NiHfTi₁₂O₂₈ in C2/m by r²SCAN+U -> net magnetic moment μ 0.00 Bohr magnetons per atom
t-triiron boride(310) slab in I4̄ by r2SCAN meta-GGA -> surface energy per unit area 2.61 J/m²
Li₃Ti₃Mo₄Si₄N₁₆ in P3̄m1 by r2SCAN meta-GGA -> net magnetic moment μ 0.00 Bohr magnetons per atom
yttrium vanadate(310) slab in I4₁/amd by r2SCAN meta-GGA -> surface energy per unit area 0.81 J/m²
Pd₃Tl in Pmm2 by r2SCAN meta-GGA -> bulk elastic modulus 144 GPa
Tb₄Zn₁₃ in Im3̄m by r2SCAN meta-GGA (remark: 4f moments left out) -> net magnetic moment μ 0.00 Bohr magnetons per atom
LiSnN in P6₃mc by HSE06 hybrid DFT -> calculated direct gap Eg^dir 2.37 eV
Cs₆CaV₂O₈Te in P3̄m1, nitrogen-on-oxygen substitution (N_O) by r²SCAN, against HSE06's band edges -> EA − EV of the dopant 0.87 eV, distance of the deepest charge transition level from the closer band edge 0.87 eV
K₉Sb₃H₅Br in P1, start: r²SCAN by G₀W₀@r²SCAN -> smallest direct quasiparticle gap from G0W0 on top of r2SCAN 3.59 eV, offset of the smallest direct gap above the band gap in G0W0 starting from r2SCAN 0.00 eV
MgTcO4F in C2/c by HSE06 hybrid DFT -> calculated VBM–CBM gap 4.68 eV
Bi4UNb10TcO36 in P-1 by r2SCAN meta-GGA -> ΔEf -2.56 eV atom⁻¹
zinc tantalate in Pbcn by r2SCAN meta-GGA -> calculated direct gap Eg^dir 3.64 eV; vs measured: band gap = 4.36 eV
NaIn6Sb6 in R-3m by r²SCAN+rVV10 -> bulk elastic modulus 41 GPa
MnIn2Ga8HfF36 in C2 by r2SCAN meta-GGA -> D_calc 4.67 g/cm³, ΔE vs. competing phases 37 meV atom⁻¹, cohesive energy Ec 4.41 eV atom⁻¹
Na₂GaF₅ in Cmcm by r2SCAN meta-GGA -> calculated direct gap Eg^dir 6.64 eV
Ba₂(BO₃)I in P3̄m1 by r²SCAN+rVV10 -> D_calc 4.91 g/cm³, ΔE vs. competing phases -12 meV atom⁻¹, cohesive energy Ec 5.86 eV atom⁻¹
Rb2HgH4 in P21/m, (10-1) surface by r2SCAN meta-GGA -> surface energy per unit area 0.11 J/m²
Zr8C3N2 in C2/m by r2SCAN meta-GGA -> cell volume per atom 15.7 Å³/atom
TiCl2 in P63/mmc by HSE06+D3 -> cell volume per atom 19.7 Å³/atom
bismuth scandium oxide(111) slab in C2/c by band alignment in G0W0 (on r²SCAN's bands) -> ionization energy (G0W0) 6.42 eV, one-shot GW electron affinity at the most stable facet 2.24 eV
Co3O4 in Fd-3m by HSE06 hybrid DFT -> calculated direct gap Eg^dir 3.54 eV, D_calc 6.12 g/cm³, ΔE vs. competing phases -122 meV atom⁻¹; vs measured: density = 6.07 g/cm³ (288 to 298 K)
Li₈Hf₃TiN₈ in P1̄, neutral nitrogen monovacancy (VN), N-rich by r2SCAN meta-GGA -> formation energy E_f 3.82 eV
CaNiGa in P4/nmm by r2SCAN meta-GGA -> cell volume per atom 19.9 Å³/atom
Cu₂BeSiTe₄ in I4̄2m by HSE06 hybrid DFT -> ΔEf -0.26 eV atom⁻¹